Relaxed structures from a DFT study of these cases:
- an O vacancy with added NH near the interface of amorphous HfO2 on amorphous Al2O3
- an O vacancy near the interface of amorphous HfO2 on amorphous Al2O3

They can include metastable forms and reference structures, such as a clean host or a free molecule. Learned potentials proposed many of the starting structures, and made any amorphous part.

A periodic cell (Al52HHf40NO157, charge -1, net moment 1 μB), relaxed in r2SCAN:
251
Lattice="11 0 0 0 11 0 0 0 23.3476" pbc="T T T"
Al 7.76 5.746 0.021
Al 3.293 7.173 0.03
O 0.733 4.531 0.153
Hf 0.025 6.574 0.245
Hf 1.17 9.52 0.339
Hf 4.674 2.308 0.447
O 2.389 0.19 0.521
O 9.647 3.094 0.515
O 3.738 5.462 0.531
O 7.1 7.269 0.658
Hf 8.15 1.845 0.795
Hf 4.496 10.008 0.978
O 10.021 8.245 1.134
Hf 8.041 8.973 1.066
O 1.709 7.621 1.188
O 4.402 7.831 1.343
O 8.579 10.995 1.479
O 7.456 4.969 1.607
O 0.969 1.96 1.673
O 6.293 9.841 1.806
Hf 5.338 5.834 1.87
O 4.372 1.139 1.997
O 5.036 3.766 1.968
O 10.169 5.652 2.02
Hf 0.048 3.786 2.164
O 0.821 9.896 2.339
O 7.012 1.755 2.579
O 3.376 9.933 2.631
Hf 2.319 0.736 2.745
O 1.619 4.441 3.054
Hf 2.86 7.998 3.089
Hf 10.614 8.369 3.138
O 8.418 9.039 3.16
O 3.87 6.279 3.332
Hf 8.409 5.25 3.358
Hf 7.363 10.908 3.389
O 9.525 3.464 3.536
O 6.57 6.452 3.499
Hf 5.29 2.631 3.666
O 1.127 7.22 3.753
O 3.476 1.825 4.124
O 9.388 6.964 4.173
O 7.071 3.941 4.348
O 1.237 0.873 4.432
O 8.963 0.561 4.483
O 4.495 4.222 4.631
Hf 2.599 5.139 4.626
Hf 7.436 7.927 4.733
O 6.341 9.736 4.732
O 3.21 8.558 4.95
O 10.733 9.17 4.973
O 6.451 1.524 5.114
Hf 8.372 2.497 5.098
Hf 10.755 0.114 5.492
O 1.881 3.486 5.535
Hf 5.677 5.538 5.696
O 7.715 6.024 5.742
O 5.733 7.568 5.867
O 10.037 5.034 6.044
Hf 10.569 7.152 6.03
O 4.192 0.259 6.08
Hf 2.637 1.617 6.078
O 1.32 6.006 6.08
Hf 4.626 9.266 6.06
O 10.266 2.054 6.246
O 8.558 8.566 6.229
O 3.788 5.856 6.503
O 1.446 0.012 6.792
O 8.053 3.181 6.928
O 4.358 2.817 7.039
Hf 0.619 4.083 6.997
Hf 5.643 1.224 7.234
O 0.941 8.2 7.294
O 7.725 0.832 7.44
Hf 8.42 5.109 7.434
O 9.923 10.575 7.412
O 6.249 5.017 7.575
Hf 7.942 9.828 7.573
Hf 2.515 6.911 7.739
O 5.892 10.089 7.697
O 1.669 2.429 7.798
O 9.704 6.841 7.816
O 3.709 8.65 7.881
Hf 9.41 1.726 8.16
Hf 0.708 9.937 8.339
O 10.037 3.787 8.366
O 1.502 5.225 8.429
O 3.942 0.727 8.663
Hf 4.857 4.021 8.69
O 6.021 2.363 8.969
O 8.233 8.914 9.242
O 0.116 0.855 9.271
O 4.088 5.915 9.349
O 8.372 5.53 9.5
Hf 4.361 9.852 9.464
Hf 2.276 1.615 9.569
O 2.177 10.289 9.745
O 3.133 3.518 9.762
Hf 9.476 7.37 9.801
O 1.999 7.245 9.891
O 10.934 8.809 9.926
O 9.032 2.235 10.14
O 5.837 8.431 10.105
Hf 9.603 4.199 10.393
Hf 2.07 5.226 10.38
O 5.977 10.925 10.423
O 0.63 3.716 10.657
Hf 5.65 1.852 10.932
O 5.626 3.97 10.856
Hf 4.68 7.036 10.926
O 10.548 6.04 10.985
Hf 7.437 9.653 11.061
Hf 10.238 0.75 11.196
O 3.78 1.417 11.223
O 3.625 8.795 11.183
Hf 1.525 8.864 11.352
O 1.353 1.409 11.46
O 8.511 7.883 11.514
O 8.345 0.274 12.005
O 3.235 5.926 11.996
H 8.326 3.151 12.136
N 8.396 4.166 12.139
Al 6.58 4.651 12.15
O 6.287 6.409 12.061
O 10.937 10.128 12.177
Al 0.821 3.023 12.296
Al 2.752 1.142 12.678
O 6.45 2.018 12.771
O 10.365 2.109 12.769
Al 10.728 6.221 12.767
O 1.127 7.37 12.751
Al 7.583 7.327 12.974
O 6.909 9.071 12.981
O 0.656 4.715 13.054
O 2.167 10.385 13.108
O 2.241 2.823 13.365
O 4.223 0.598 13.645
Al 8.144 1.095 13.587
O 9.074 6.294 13.572
Al 2.71 6.586 13.597
O 6.599 4.511 13.943
Al 0.336 10.51 13.935
O 3.544 8.141 13.958
Al 8.401 4.407 14.107
Al 5.578 1.494 14.234
Al 3.552 9.966 14.245
O 9.545 0.203 14.447
O 8.546 2.628 14.47
O 4.383 5.802 14.478
O 6.874 0.36 14.647
Al 1.486 4.071 14.651
Al 6.809 9.57 14.692
O 6.756 7.342 14.758
O 0.848 1.064 14.853
Al 10.238 2.039 14.909
O 1.943 5.808 15.05
Al 4.865 7.474 15.012
O 0.327 9.154 14.963
Al 5.364 4.544 15.176
O 10.764 3.829 15.268
O 5.129 9.418 15.305
O 5.195 2.722 15.487
O 8.236 9.163 15.69
O 8.403 5.142 15.84
O 3.091 10.807 15.769
Al 8.199 7.329 15.939
Al 2.146 1.299 16.024
O 2.308 3.152 15.976
Al 9.233 10.63 16.234
O 9.937 7.032 16.29
Al 10.222 5.156 16.45
Al 0.068 8.404 16.453
O 9.876 1.426 16.562
O 4.232 7.268 16.668
Al 2.287 6.234 16.797
O 5.816 4.886 16.911
Al 4.309 10.266 17.004
O 1.596 7.846 17.21
Al 5.529 2.328 17.252
O 0.736 5.429 17.329
Al 7.591 4.707 17.388
O 10.382 9.813 17.406
O 5.359 0.632 17.509
O 7.237 2.882 17.477
O 7.297 7.117 17.491
O 8.017 0.126 17.566
Al 8.613 1.795 17.642
O 2.51 1.526 17.73
Al 2.492 3.36 17.763
Al 5.545 7.572 17.795
O 3.168 5.113 17.888
O 9.573 4.407 17.995
O 5.481 9.281 17.984
O 2.926 10.053 18.198
O 4.401 3.125 18.453
Al 4.863 4.946 18.475
Al 6.751 10.395 18.565
Al 2.065 8.65 18.687
O 1.142 3.507 18.956
Al 0.165 5.017 19.019
O 7.587 5.174 19.127
Al 10.628 10.406 19.095
Al 2.66 0.499 19.244
O 9.179 2.122 19.244
O 5.226 6.571 19.176
Al 7.959 7.052 19.262
O 7.579 8.97 19.418
O 0.827 0.62 19.513
O 9.658 6.971 19.53
O 0.583 9.008 19.586
Al 8.796 3.91 19.656
O 1.078 6.276 19.946
O 2.988 7.959 19.988
O 6.673 0.48 20.088
Al 0.95 2.27 20.196
O 2.708 1.98 20.302
O 5.313 4.45 20.297
O 9.429 10.79 20.336
Al 3.928 3.212 20.403
Al 10.966 7.594 20.441
Al 8.239 1.31 20.544
O 3.757 10.661 20.534
O 10.261 4.299 20.581
Al 2.648 6.333 20.786
O 7.807 3.08 20.902
Al 5.699 6.13 20.976
O 7.194 7.085 20.957
O 2.937 4.55 21.12
Al 7.219 8.827 21.133
Al 3.954 8.914 21.156
Al 5.258 0.339 21.257
O 5.03 2.269 21.442
O 5.632 9.423 21.552
Al 6.345 3.531 21.657
O 4.297 6.993 21.723
O 0.447 2.425 21.908
Al 9.545 10.627 22.079
O 0.07 8.123 22.157
O 8.478 1.014 22.302
Al 10.36 3.895 22.364
O 6.396 5.152 22.403
O 1.915 6.373 22.437
O 8.363 9.334 22.406
O 9.416 5.573 22.741
O 3.101 8.986 22.799
Al 2.483 4.585 22.904
O 0.061 10.966 22.867
O 5.155 0.419 23.04
O 2.805 2.823 23.233
Al 1.326 1.577 23.278
O 6.599 2.758 23.305

A periodic cell (Al52HHf40NO157, charge -1, net moment 1 μB), relaxed in r2SCAN:
251
Lattice="11 0 0 0 11 0 0 0 23.3476" pbc="T T T"
Al 3.326 7.155 0.013
O 0.757 4.521 0.148
Hf 0.065 6.57 0.216
Hf 1.196 9.499 0.361
Hf 4.7 2.317 0.466
O 9.668 3.095 0.509
O 3.771 5.448 0.527
O 2.411 0.174 0.55
O 7.151 7.272 0.636
Hf 8.178 1.843 0.786
Hf 4.529 9.987 0.949
Hf 8.094 8.959 1.042
O 10.101 8.277 1.128
O 1.756 7.593 1.173
O 4.437 7.826 1.325
O 8.616 10.998 1.479
O 7.483 4.982 1.583
O 0.983 1.951 1.686
O 6.338 9.835 1.757
Hf 5.354 5.843 1.883
O 4.405 1.188 2.036
O 5.072 3.785 1.99
O 10.216 5.707 2.032
Hf 0.073 3.795 2.154
O 0.918 9.81 2.391
O 7.064 1.768 2.635
O 3.464 9.962 2.627
Hf 2.352 0.743 2.772
O 1.645 4.421 3.05
Hf 2.893 8.043 3.079
O 8.448 9.014 3.146
Hf 10.663 8.263 3.151
Hf 8.417 5.279 3.324
O 3.899 6.322 3.344
Hf 7.406 10.885 3.337
O 9.545 3.506 3.533
O 6.605 6.492 3.49
Hf 5.276 2.661 3.704
O 1.216 7.144 3.743
O 3.451 1.875 4.153
O 9.397 6.958 4.23
O 7.094 4.006 4.337
O 1.227 0.891 4.437
O 8.932 0.572 4.513
O 4.481 4.266 4.647
Hf 2.551 5.229 4.616
O 6.348 9.794 4.71
Hf 7.423 7.963 4.751
O 3.192 8.656 4.939
O 10.769 9.149 4.965
Hf 8.354 2.536 5.074
O 6.42 1.656 5.242
Hf 10.746 0.113 5.477
O 1.864 3.577 5.585
Hf 5.642 5.594 5.718
O 7.664 6.104 5.826
O 5.698 7.645 5.859
O 4.184 0.357 6.097
Hf 2.612 1.692 6.129
O 1.276 6.083 6.119
Hf 10.482 7.22 6.133
Hf 4.599 9.362 6.066
O 10.228 2.09 6.214
O 9.995 5.13 6.156
O 8.547 8.655 6.232
O 3.739 5.976 6.439
O 1.401 0.071 6.821
O 8.045 3.213 6.929
Hf 0.607 4.202 7.045
O 4.288 2.918 7.112
Hf 5.611 1.361 7.304
O 0.874 8.223 7.391
O 9.883 10.654 7.397
Hf 8.338 5.138 7.5
O 6.178 5.03 7.589
Hf 7.893 9.907 7.595
O 7.704 0.901 7.673
Hf 2.552 6.972 7.745
O 5.857 10.194 7.705
O 1.555 2.5 7.839
O 9.512 6.958 7.886
O 3.65 8.765 7.887
Hf 9.436 1.836 8.122
O 10.018 3.841 8.406
Hf 0.655 9.99 8.367
O 1.41 5.388 8.511
O 3.822 0.849 8.595
Hf 4.779 4.123 8.811
O 5.929 2.462 9.098
O 4.044 6.045 9.208
O 10.971 0.858 9.338
O 8.368 9.321 9.377
Hf 4.289 10.064 9.484
Hf 2.213 1.718 9.608
O 8.308 5.502 9.573
O 2.106 10.39 9.741
O 2.982 3.649 9.841
Hf 9.417 7.437 9.848
O 5.739 8.52 10.012
O 10.937 8.817 9.97
O 2.182 7.343 10.097
O 8.942 2.243 10.172
O 5.892 0.06 10.466
Hf 9.498 4.165 10.473
Hf 1.841 5.313 10.482
O 0.498 3.691 10.69
Hf 4.429 7.236 10.812
O 5.46 4.16 10.944
O 10.622 6.114 10.854
Hf 5.586 2.075 11.116
Hf 7.206 9.661 11.085
O 3.72 1.406 11.164
O 3.607 9.051 11.237
Hf 10.246 0.831 11.293
O 8.182 7.759 11.369
Hf 1.49 8.968 11.414
O 1.329 1.449 11.496
O 8.425 0.125 11.926
O 3.281 5.816 12.042
H 8.211 5.225 12.171
O 5.864 6.564 12.174
O 10.936 10.184 12.204
Al 0.811 3.077 12.344
N 9.021 4.675 12.49
Al 5.17 4.928 12.626
Al 2.768 1.154 12.679
Al 10.421 6.14 12.748
O 0.96 7.388 12.683
O 6.646 1.805 12.786
O 10.37 2.145 12.827
Al 7.345 7.364 12.946
O 0.797 4.847 13.003
O 6.78 9.116 12.98
O 2.147 10.38 13.117
O 2.215 2.813 13.396
Al 2.373 6.592 13.495
O 4.238 0.548 13.593
Al 8.12 0.924 13.576
O 8.97 6.962 13.739
O 6.558 4.393 13.849
O 3.425 8.017 13.9
Al 0.351 10.472 13.983
Al 8.271 4.114 14.113
Al 5.604 1.429 14.205
Al 3.535 9.914 14.223
O 4.497 5.561 14.337
O 9.574 0.108 14.437
O 8.531 2.441 14.512
O 6.856 0.241 14.7
Al 1.577 4.042 14.672
O 6.62 7.355 14.737
Al 6.74 9.452 14.75
O 0.871 1.028 14.87
Al 10.266 1.972 14.91
Al 4.772 7.326 14.889
O 0.448 9.104 14.985
O 2.035 5.773 15.06
O 10.846 3.759 15.218
Al 5.428 4.345 15.221
O 5.015 9.335 15.249
O 5.279 2.569 15.564
Al 8.377 7.217 15.579
O 8.462 5.042 15.702
O 8.236 9.082 15.667
O 3.118 10.803 15.751
Al 2.179 1.277 16.03
O 2.394 3.124 15.99
O 10.047 6.929 16.238
Al 9.213 10.547 16.232
Al 10.301 5.086 16.399
Al 0.119 8.334 16.454
O 9.907 1.357 16.559
O 4.235 7.081 16.567
Al 2.382 6.188 16.813
O 5.844 4.836 16.898
Al 4.329 10.186 16.959
O 1.645 7.78 17.228
Al 5.608 2.224 17.324
O 0.819 5.333 17.304
Al 7.65 4.827 17.354
O 7.43 6.912 17.35
O 10.389 9.739 17.393
O 7.287 2.878 17.502
O 8.025 0.091 17.553
O 5.383 0.524 17.596
Al 8.641 1.76 17.624
Al 5.652 7.42 17.615
O 2.535 1.49 17.738
Al 2.521 3.325 17.783
O 5.561 9.142 17.799
O 9.589 4.422 17.951
O 3.215 5.061 17.959
O 2.979 9.999 18.184
O 4.459 3.058 18.473
Al 4.928 4.883 18.487
Al 6.73 10.333 18.506
Al 2.107 8.608 18.686
O 1.155 3.455 18.966
Al 0.191 4.976 18.996
O 7.61 5.143 19.144
O 5.329 6.545 19.097
Al 10.656 10.359 19.071
Al 2.702 0.453 19.233
O 9.226 2.083 19.227
Al 7.985 7.021 19.211
O 7.563 8.915 19.36
O 0.863 0.564 19.508
O 9.682 6.97 19.501
Al 8.801 3.865 19.62
O 0.626 8.974 19.576
O 1.096 6.233 19.936
O 3.028 7.91 19.98
O 6.705 0.412 20.084
Al 0.976 2.212 20.196
O 2.737 1.932 20.308
O 5.318 4.441 20.296
O 9.457 10.745 20.319
Al 3.949 3.176 20.401
Al 10.991 7.562 20.419
Al 8.263 1.267 20.517
O 3.804 10.616 20.516
O 10.258 4.274 20.56
Al 2.674 6.286 20.765
O 7.806 3.026 20.86
Al 5.754 6.12 20.935
O 7.247 7.073 20.948
O 2.953 4.508 21.125
Al 7.254 8.816 21.098
Al 3.997 8.871 21.147
Al 5.29 0.314 21.255
O 5.063 2.248 21.434
Al 6.37 3.51 21.64
O 5.668 9.398 21.576
O 4.343 6.965 21.703
O 0.473 2.403 21.909
O 0.095 8.097 22.137
Al 9.587 10.613 22.062
O 8.524 1.006 22.292
Al 10.385 3.881 22.341
O 6.441 5.133 22.369
O 1.952 6.351 22.421
O 8.399 9.324 22.384
O 9.453 5.562 22.736
O 3.126 8.969 22.787
Al 2.511 4.567 22.902
O 0.092 10.945 22.879
O 5.161 0.426 23.043
O 2.828 2.807 23.249
Al 1.349 1.56 23.291
O 6.626 2.75 23.307
Al 7.786 5.748 23.332

A periodic cell (Al52HHf40NO157, charge -1, net moment 1 μB), relaxed in r2SCAN:
251
Lattice="11 0 0 0 11 0 0 0 23.3476" pbc="T T T"
Al 7.775 5.751 0.018
Al 3.312 7.174 0.025
O 0.744 4.53 0.153
Hf 0.041 6.574 0.251
Hf 1.185 9.518 0.339
Hf 4.681 2.299 0.448
O 2.401 0.188 0.524
O 9.653 3.095 0.513
O 3.755 5.461 0.528
O 7.117 7.271 0.661
Hf 8.156 1.848 0.8
Hf 4.506 10.005 0.983
O 10.037 8.244 1.14
Hf 8.057 8.972 1.066
O 1.733 7.625 1.177
O 4.418 7.832 1.342
O 8.589 10.996 1.48
O 7.463 4.968 1.603
O 0.974 1.955 1.675
O 6.304 9.841 1.806
Hf 5.343 5.83 1.874
O 4.384 1.137 2.002
O 5.043 3.764 1.966
O 10.176 5.647 2.019
Hf 0.058 3.784 2.165
O 0.837 9.892 2.339
O 7.024 1.759 2.585
O 3.393 9.935 2.641
Hf 2.327 0.735 2.75
O 1.628 4.435 3.056
Hf 2.87 7.996 3.083
Hf 10.625 8.37 3.15
O 8.423 9.032 3.163
Hf 8.418 5.248 3.349
O 3.876 6.277 3.326
Hf 7.368 10.906 3.386
O 9.532 3.465 3.538
O 6.584 6.448 3.509
Hf 5.288 2.638 3.67
O 1.139 7.215 3.718
O 3.469 1.843 4.122
O 9.397 6.953 4.181
O 1.244 0.87 4.439
O 7.082 3.951 4.355
O 8.963 0.563 4.478
O 4.505 4.234 4.633
Hf 2.598 5.146 4.631
Hf 7.444 7.918 4.74
O 6.361 9.739 4.75
O 3.206 8.543 4.957
O 10.742 9.173 4.976
O 6.442 1.535 5.11
Hf 8.374 2.499 5.095
Hf 10.755 0.119 5.494
O 1.876 3.502 5.552
Hf 5.696 5.54 5.708
O 7.725 6.031 5.786
O 5.736 7.573 5.871
O 4.183 0.265 6.062
Hf 2.627 1.626 6.085
O 10.029 5.031 6.094
O 1.306 6.035 6.061
Hf 10.516 7.147 6.065
Hf 4.626 9.274 6.05
O 10.258 2.064 6.229
O 8.585 8.556 6.23
O 3.788 5.868 6.496
O 1.427 0.02 6.809
O 8.056 3.175 6.939
O 4.358 2.833 7.023
Hf 0.61 4.094 7.026
Hf 5.632 1.23 7.217
O 0.898 8.207 7.311
O 7.702 0.824 7.391
O 9.904 10.587 7.41
Hf 8.422 5.084 7.507
O 6.253 5.021 7.595
Hf 7.926 9.824 7.555
Hf 2.509 6.942 7.697
O 5.871 10.1 7.696
O 1.67 2.442 7.805
O 9.664 6.828 7.856
O 3.683 8.68 7.863
Hf 9.366 1.746 8.137
Hf 0.663 9.942 8.347
O 10.063 3.768 8.434
O 1.492 5.286 8.414
O 3.897 0.748 8.633
Hf 4.853 4.02 8.684
O 5.991 2.358 8.969
O 8.244 8.931 9.226
O 0.083 0.914 9.267
O 4.09 5.911 9.357
Hf 4.319 9.895 9.443
Hf 2.257 1.635 9.577
O 8.402 5.435 9.575
O 3.134 3.53 9.739
O 2.134 10.332 9.745
Hf 9.447 7.313 9.839
O 2.073 7.3 9.906
O 10.913 8.805 9.948
O 8.8 2.235 10.054
O 5.782 8.448 10.066
Hf 2.118 5.256 10.34
O 5.938 10.942 10.395
O 0.674 3.836 10.644
Hf 9.578 4.03 10.558
Hf 5.682 1.87 10.942
O 5.619 3.964 10.887
Hf 4.583 7.113 10.921
Hf 7.38 9.65 11.007
Hf 10.185 0.758 11.137
O 10.474 6.107 11.112
O 3.786 1.463 11.218
O 3.603 8.898 11.211
O 8.325 7.832 11.438
Hf 1.503 8.909 11.359
O 1.325 1.461 11.494
O 8.347 0.228 11.97
O 3.186 5.939 12.013
H 8.53 5.557 12.072
O 6.123 6.478 12.136
Al 6.452 4.729 12.205
O 10.933 10.188 12.18
O 10.148 2.454 12.266
Al 0.798 3.12 12.268
N 8.328 4.58 12.264
Al 2.743 1.197 12.669
O 6.517 1.99 12.784
O 1.137 7.45 12.8
Al 10.696 6.363 12.877
Al 7.479 7.436 12.978
O 6.846 9.152 12.963
O 2.154 10.432 13.129
O 0.537 4.775 13.151
O 2.203 2.901 13.352
Al 8.141 1.08 13.535
O 4.219 0.644 13.635
Al 2.68 6.612 13.613
O 9.078 6.809 13.738
Al 0.352 10.54 13.935
O 6.46 4.393 13.978
O 3.537 8.163 13.957
Al 8.236 4.248 14.143
Al 5.597 1.493 14.243
Al 3.555 9.999 14.237
O 9.595 0.27 14.411
O 8.627 2.574 14.44
O 4.329 5.793 14.489
O 6.902 0.369 14.665
Al 1.47 4.098 14.668
O 6.686 7.38 14.733
Al 6.795 9.577 14.701
O 0.856 1.144 14.828
Al 4.841 7.472 14.998
O 0.302 9.234 15.026
Al 10.248 2.026 15.088
O 1.912 5.841 15.074
Al 5.242 4.505 15.223
O 5.108 9.46 15.301
O 10.811 3.757 15.378
O 5.158 2.676 15.525
O 8.269 9.141 15.618
O 8.424 5.115 15.744
Al 8.325 7.259 15.688
O 3.093 10.84 15.764
Al 2.186 1.347 16.008
O 2.371 3.198 15.971
Al 9.243 10.572 16.23
O 10.006 6.99 16.292
Al 10.263 5.143 16.462
Al 0.081 8.394 16.48
O 9.885 1.35 16.65
O 4.245 7.262 16.659
Al 2.305 6.241 16.82
O 5.796 4.885 16.907
Al 4.323 10.253 16.986
O 1.614 7.85 17.224
Al 5.532 2.315 17.281
O 7.242 2.901 17.441
Al 7.594 4.806 17.361
O 0.768 5.411 17.36
O 7.387 7.01 17.389
O 10.355 9.77 17.444
O 7.984 0.091 17.527
O 5.35 0.619 17.557
O 2.498 1.551 17.724
Al 8.562 1.756 17.654
Al 5.627 7.531 17.727
Al 2.484 3.388 17.776
O 3.187 5.128 17.925
O 5.519 9.244 17.921
O 9.55 4.441 17.976
O 2.946 10.056 18.188
O 4.411 3.127 18.471
Al 4.886 4.948 18.497
Al 6.741 10.371 18.554
Al 2.091 8.655 18.696
O 1.131 3.51 18.972
Al 0.155 5.031 19.044
O 7.573 5.165 19.134
O 5.299 6.584 19.15
Al 10.64 10.396 19.107
Al 2.675 0.503 19.23
O 9.155 2.114 19.234
Al 7.988 7.037 19.229
O 7.588 8.938 19.384
O 0.838 0.615 19.51
O 9.689 6.95 19.517
Al 8.777 3.9 19.638
O 0.61 9.007 19.602
O 1.089 6.269 19.968
O 3.014 7.944 19.982
O 6.688 0.459 20.082
Al 0.963 2.262 20.2
O 2.719 1.974 20.299
O 5.309 4.465 20.308
O 9.434 10.785 20.338
Al 3.935 3.209 20.405
Al 10.982 7.591 20.447
Al 8.238 1.305 20.55
O 3.771 10.653 20.523
O 10.239 4.292 20.574
Al 2.665 6.323 20.789
O 7.798 3.07 20.896
Al 5.737 6.139 20.966
O 7.241 7.079 20.955
O 2.94 4.54 21.126
Al 7.247 8.819 21.114
Al 3.977 8.905 21.148
Al 5.269 0.33 21.251
O 5.041 2.265 21.438
O 5.657 9.415 21.529
Al 6.348 3.534 21.662
O 4.322 6.987 21.715
O 0.454 2.427 21.908
Al 9.556 10.63 22.083
O 0.082 8.121 22.162
O 8.486 1.014 22.306
Al 10.364 3.897 22.36
O 6.417 5.155 22.398
O 1.935 6.371 22.44
O 8.377 9.333 22.402
O 9.433 5.576 22.742
O 3.123 8.986 22.793
Al 2.495 4.583 22.907
O 0.075 10.968 22.867
O 5.163 0.41 23.035
O 2.813 2.819 23.238
Al 1.332 1.573 23.28
O 6.603 2.756 23.307
